First-principles data

## monoclinic Ti2Nb11B11O48 (C2)
r2SCANh results
calculated bandgap: 4.0 eV

## Li4MgO3 (P2/c)
HSE06 results
calculated bandgap: 6.1 eV